Simulation summary

Crystal  Space group  Functional  Result
AgSeF₆  Fm3̄m, no. 225  r2SCAN meta-GGA  mean on-site force constant Φ_ii of Ag 114 N/m; mean on-site force constant Φ_ii of Se 489 N/m; mean on-site force constant Φ_ii of F 70 N/m
NdPS  Pnma, no. 62  r2SCAN meta-GGA  mean on-site force constant Φ_ii of Nd 136 N/m; mean on-site force constant Φ_ii of P 150 N/m; mean on-site force constant Φ_ii of S 115 N/m
In4Sn3O12  P1  r2SCAN meta-GGA  mean on-site force constant Φ_ii of In 252 N/m; mean on-site force constant Φ_ii of Sn 379 N/m; mean on-site force constant Φ_ii of O 209 N/m
Ca₂Hf₇O₁₆  R3̄, no. 148  r2SCAN meta-GGA  mean on-site force constant Φ_ii of Ca 97 N/m; mean on-site force constant Φ_ii of Hf 379 N/m; mean on-site force constant Φ_ii of O 220 N/m
antifluorite Na2S  Fm-3m  r2SCAN meta-GGA  mean on-site force constant Φ_ii of Na 42 N/m; mean on-site force constant Φ_ii of S 72 N/m
BiSbTe  Pnma  r2SCAN+rVV10  mean on-site force constant Φ_ii of Bi 73 N/m; mean on-site force constant Φ_ii of Sb 99 N/m; mean on-site force constant Φ_ii of Te 64 N/m
CaV(CO3)2  R-3  r2SCAN+U  mean on-site force constant Φ_ii of Ca 125 N/m; mean on-site force constant Φ_ii of V 226 N/m; mean on-site force constant Φ_ii of C 899 N/m; mean on-site force constant Φ_ii of O 401 N/m
NiGaCr₄S₈  F4̄3m, no. 216  r2SCAN meta-GGA  mean on-site force constant Φ_ii of Ni 115 N/m; mean on-site force constant Φ_ii of Ga 164 N/m; mean on-site force constant Φ_ii of Cr 190 N/m; mean on-site force constant Φ_ii of S 166 N/m
Sr₂PtSbO₆  C2/m, no. 12  r2SCAN meta-GGA  mean on-site force constant Φ_ii of Sr 110 N/m; mean on-site force constant Φ_ii of Pt 452 N/m; mean on-site force constant Φ_ii of Sb 523 N/m; mean on-site force constant Φ_ii of O 207 N/m
Cu₂ZnSiTe₃S  Cm, no. 8  r2SCAN meta-GGA  mean on-site force constant Φ_ii of Cu 69 N/m; mean on-site force constant Φ_ii of Zn 78 N/m; mean on-site force constant Φ_ii of Si 186 N/m; mean on-site force constant Φ_ii of Te 135 N/m; mean on-site force constant Φ_ii of S 145 N/m
LaCrOS2  Pnma  r2SCAN meta-GGA  mean on-site force constant Φ_ii of La 160 N/m; mean on-site force constant Φ_ii of Cr 208 N/m; mean on-site force constant Φ_ii of O 169 N/m; mean on-site force constant Φ_ii of S 120 N/m
double perovskite NaNd₂IrO₆  -  r2SCAN meta-GGA  mean on-site force constant Φ_ii of Na 103 N/m; mean on-site force constant Φ_ii of Nd 183 N/m; mean on-site force constant Φ_ii of Ir 683 N/m; mean on-site force constant Φ_ii of O 183 N/m